{"formula": "niobium tin selenide Nb₂SnSe₆", "sg": "P3̄m1, #164", "xc": "PBEsol+DMFT", "largest screened d-shell local moment in the paramagnetic phase [μB]": 0.228, "largest instantaneous d-shell magnetic moment [μB]": 1.715, "quasiparticle mass enhancement": 1.168}
{"formula": "B₅PAsSb₃", "sg": "R3m, #160", "case": "-1.5% biaxial strain in the (10-10) plane", "xc": "CHGNet 0.3.0 (machine-learned potential)", "mean atomic volume [Å³ per atom]": 16}